r²SCAN predicts that In_i in amorphous Ni50Ta50 (relaxed from the largest voids, mean over sites) (remark: this method missed its lab check; a learned potential made the glass; single hops understate the barrier to diffusion) has a barrier of the easiest single hop of 1.81 eV. RPBE on r2SCAN geometries gives K_i in amorphous Ti42Si8N50 (relaxed from the largest voids, mean over sites) (remark: the same calculation in r2SCAN missed its lab check; a learned potential made the glass; other atoms move most in some hops; single hops understate the barrier to diffusion) a barrier of the easiest single hop of 2.48 eV and a solution energy at the easiest hop's saddle (against bulk K) of 3.81 eV. RPBE on r2SCAN geometries predicts that Ag_i in amorphous Ru50Zr50 (relaxed from the largest voids, mean over sites) (remark: the same calculation in r2SCAN missed its lab check; a learned potential made the glass; single hops understate the barrier to diffusion) has a barrier of the easiest single hop of 1.03 eV. r²SCAN gives an extra Pt atom in amorphous Ru80P20 (relaxed from the largest voids, mean over sites) (remark: this method missed its lab check; a learned potential made the glass; single hops understate the barrier to diffusion) a barrier of the easiest single hop of 1.28 eV. r²SCAN predicts that In_i in amorphous Ti42Si8N50 (relaxed from the largest voids, mean over sites) (remark: this method missed its lab check; a learned potential made the glass; single hops understate the barrier to diffusion) has a barrier of the easiest single hop of 2.36 eV and a solution energy at the easiest hop's saddle (against bulk In) of 3.45 eV. RPBE on r2SCAN geometries gives an extra Ti atom in amorphous Ni50Ta50 (relaxed from the largest voids, mean over sites) (remark: the same calculation in r2SCAN missed its lab check; a learned potential made the glass; single hops understate the barrier to diffusion) a barrier of the easiest single hop of 1.41 eV. PBEsol on r2SCAN geometries gives B_i in amorphous Ni60Nb40 (relaxed from the largest voids, mean over sites) (remark: the same calculation in r2SCAN missed its lab check; a learned potential made the glass; single hops understate the barrier to diffusion) a barrier of the easiest single hop of 1.01 eV. r²SCAN gives an extra Ge atom in amorphous W4N (relaxed from the largest voids, mean over sites) (remark: this method missed its lab check; a learned potential made the glass; some hops end in hardly any well; other atoms move most in some hops; single hops understate the barrier to diffusion) a barrier of the easiest single hop of 2.02 eV and a solution energy at the easiest hop's saddle (against bulk Ge) of 2.68 eV. RPBE on r2SCAN geometries gives P_i in amorphous Hf41Si11N48 (relaxed from the largest voids, mean over sites) (remark: the same calculation in r2SCAN missed its lab check; a learned potential made the glass; the electronic state varies in some hops; single hops understate the barrier to diffusion) a barrier of the easiest single hop of 1.55 eV and a solution energy at the easiest hop's saddle (against bulk P) of 0.94 eV. PBEsol on r2SCAN geometries gives K_i in amorphous TaB2 (relaxed from the largest voids, mean over sites) (remark: the same calculation in r2SCAN missed its lab check; a learned potential made the glass; single hops understate the barrier to diffusion) a barrier of the easiest single hop of 2.12 eV and a solution energy at the easiest hop's saddle (against bulk K) of 7.27 eV. r²SCAN gives Be_i in amorphous Ru70Ta30 (relaxed from the largest voids, mean over sites) (remark: this method missed its lab check; a learned potential made the glass; some hops end in hardly any well; single hops understate the barrier to diffusion) a barrier of the easiest single hop of 1.22 eV. RPBE on r2SCAN geometries predicts that Hf_i in amorphous W4N (relaxed from the largest voids, mean over sites) (remark: the same calculation in r2SCAN missed its lab check; a learned potential made the glass; the glass settled further at some sites; single hops understate the barrier to diffusion) has a barrier of the easiest single hop of 2.93 eV and a solution energy at the easiest hop's saddle (against bulk Hf) of 2.91 eV. PBEsol on r2SCAN geometries gives Zn_i in amorphous W2C (relaxed from the largest voids, mean over sites) (remark: the same calculation in r2SCAN missed its lab check; a learned potential made the glass; the glass settled further at some sites; some hops don't start from their lowest state; single hops understate the barrier to diffusion) a barrier of the easiest single hop of 2.34 eV and a solution energy at the easiest hop's saddle (against bulk Zn) of 3.34 eV. RPBE on r2SCAN geometries predicts that an extra Sn atom in amorphous Ni60Nb40 (relaxed from the largest voids, mean over sites) (remark: the same calculation in r2SCAN missed its lab check; a learned potential made the glass; other atoms move most in some hops; single hops understate the barrier to diffusion) has a barrier of the easiest single hop of 1.36 eV. PBEsol on r2SCAN geometries gives Sb_i in amorphous Ti37Al27C36 (relaxed from the largest voids, mean over sites) (remark: the same calculation in r2SCAN missed its lab check; a learned potential made the glass; other atoms move most in some hops; single hops understate the barrier to diffusion) a barrier of the easiest single hop of 1.80 eV. RPBE on r2SCAN geometries predicts that Ga_i in amorphous Hf41Si11N48 (relaxed from the largest voids, mean over sites) (remark: the same calculation in r2SCAN missed its lab check; a learned potential made the glass; single hops understate the barrier to diffusion) has a barrier of the easiest single hop of 0.92 eV and a solution energy at the easiest hop's saddle (against bulk Ga) of 2.02 eV. PBEsol on r2SCAN geometries predicts that an extra K atom in amorphous Cu50Zr50 (relaxed from the largest voids, mean over sites) (remark: the same calculation in r2SCAN missed its lab check; a learned potential made the glass; single hops understate the barrier to diffusion) has a barrier of the easiest single hop of 0.89 eV.